Calculated properties

According to the study of a defect (r2SCAN, against HSE06's band edges), an interstitial Be atom (Be_{i}) in In4GeSe4 in Pa-3 has a defect formation energy (DFE) with EF at the center of the band gap, under defect-favoring growth conditions of 0.64 eV and a formation energy of the interstitial with the Fermi level at midgap, referenced to the pure element of 0.12 eV. At the PET-MAD, on structures that it relaxed and DFT didn't level, the (110) surface of Ni2TiSn in Fm-3m (remark: on (110), with the saddle 0.48 eV below the gas) shows a MLIP activation barrier Ea for H2O dissociation from the gas phase at MLIP-optimized geometries of 0.00 eV.